crystal  symmetry  system  theory  remark  result
CuF₂O₃W  P2₁/m  (010) surface, outermost layer half a layer of Cu, subsurface OF, from the bulk band edges  r2SCAN  -  electron affinity 6.52 eV
B₂Co₃Zr  R3̄m  (011̄2) surface, outermost layer half a layer of Co, subsurface ZrCoB₂  r2SCAN  -  work function Φ 4.34 eV
BBiS₄Sn  P2₁  Sn antisite on the Bi site  DD-RSH-CAM  further charges may be stable  ε(−/+) − Ev 0.41 eV; Ec − ε(−/+) 1.81 eV
La₂MgPd₂  P4/mbm  (201) surface, outermost layer Pd, subsurface La  r2SCAN  -  specific surface energy 0.91 J/m²